Computed values

crystal  space group  case  functional  DOS within ~0.4 eV of E_F [states/eV per atom]
ScCoIr2B2  Cccm  -2% biaxial strain in the (010) plane  DFT-LDA  0.481